Calculated properties

## GaAl2AsSb2 [I-4m2], (100) surface, 10.6 Å film
TASK results
electron affinity (EA): 3.82 eV

## PdAuAgIn [I-4m2], (100) surface, 4.2 Å film
HSE06 results
average DOS within approximately ±0.2 eV of the Fermi level: 0.284 states/eV per atom

## tetragonal Rh₄Ni [I4/m, tetragonal]
PBEsol results
softest optical mode frequency at q = 0 (negative if unstable): 162.7 cm-1

## Lu2S2Te [Immm], Cl substituting for S, 1 in 10
r2SCAN results
energy of substitution: 1.03 eV

## triclinic Cu₂ZnSnS₃Se [P1, triclinic], O_S (site 2 of 3), 1 out of 12
PBEsol results
energy of substitution: -0.42 eV

## monoclinic Cd₄Sn₂SeS₇ [Pm, monoclinic]
PET-MAD-S 1.6 (machine-learned potential) results
S-wave velocity of the polycrystalline material: 1.732 km/s
Debye temperature Θ_D from the average sound velocity: 192.0 K

## Zr2Zn3Ga3 [Pmmm]
r2SCAN results
average DOS within approximately ±0.4 eV of the Fermi level: 0.244 states/eV per atom

## orthorhombic Mg₂Y₂Cu [Ibam, orthorhombic]
r2SCAN+D3(BJ)+SOC results
average DOS within approximately ±0.2 eV of the Fermi level: 0.729 states/eV per atom

## rhombohedral Zr₃C [R3̄m, rhombohedral], (112̄0) facet, t_film = 4.9 Å
PET-MAD-S 1.6 (machine-learned potential) results
surface energy γ: 2.17 J/m²

## orthorhombic Pb₂CdS₃ [Imm2, orthorhombic], (100) facet, t_film = 8.4 Å
rev-vdW-DF2 results
remark: doubtful: it includes the strain energy of another functional's geometry
surface energy γ: 0.42 J/m²

## tetragonal Zr₂TaSi₂ [P4/mbm, tetragonal]
r2SCAN results
remark: doubtful: the average over energy may be far from the value at the Fermi level itself, and can even change the other way
average DOS within approximately ±0.4 eV of the Fermi level: 0.438 states/eV per atom

## rhombohedral Co₂AgCu [R3̄m, rhombohedral]
HSE06 results
remark: doubtful: it includes the strain energy of another functional's geometry
ΔE_f: 0.21 eV per atom

## cubic TaCo₂Al [Fm3̄m, cubic], Cu_Al, 1 out of 8
PBEsol+DMFT results
maximum PM-phase persistent d-shell moment: 0.493 μB
maximum instantaneous local moment of a d shell: 1.457 μB

## trigonal V₁₀Si₆C [P3̄1m, trigonal], W_V (site 3 of 3), 1 out of 20
PBEsol results
energy of substitution: 0.51 eV

## hexagonal In₃P₂As [P6₃mc, hexagonal], (101̄0) facet, t_film = 10.9 Å
PBEsol results
electron affinity (EA): 4.19 eV

## RuCo4Si5 [P4/mmm]
r2SCAN results
V/N: 10.8 Å³/atom

## Mg2La3Pt2AuIn [Amm2], neutral Mg-on-In antisite, 36-atom cell
HSE06 results
average DOS within approximately ±0.4 eV of the Fermi level: 0.574 states/eV per atom

## monoclinic In₇GaAs₇Sb [Cm, monoclinic], Vac_As⁰ (site 4 of 5), relative to the pure elements, supercell of 32 atoms
PET-MAD-S 1.6 (machine-learned potential) results
E_form: 2.61 eV

## RaCrS₂, (001) surface slab, thickness t ≈ 9 Å (ordered-cell indices)
PBEsol results
net magnetization: 0.99 μB per atom

## Co3Ga2Ge2 [Immm], (100) surface, 3.9 Å film
MACE-MPA-0 (machine-learned potential) results
surface energy γ: 1.12 J/m²

## rhombohedral sodium azide [R3̄m, rhombohedral]
r2SCAN results
cell parameter a: 3.611 Å
unit-cell edge length c: 15.25 Å
experiment: a = 3.64, c = 15.2 Å (F5_1 type)

## Rb₂HgGeSe₄, (001) surface slab, approximately 14 Å thick, indexed in the ordered unit cell, with S on the outermost Se sites
N12 results
work function Φ: 4.98 eV

## trigonal CsRbTeSe [P3m1, trigonal], As_Te, 1 out of 9
PET-OMat-S (machine-learned potential) results
energy of substitution: 1.45 eV

## monoclinic Fe₅Ga [C2/m, monoclinic], (100) facet, t_film = 10.4 Å
r2SCAN results
average DOS within approximately ±0.2 eV of the Fermi level: 0.496 states/eV per atom
degree of spin polarisation around E_F: -33.97 %
maximum atom-resolved spin moment: 2.995 μB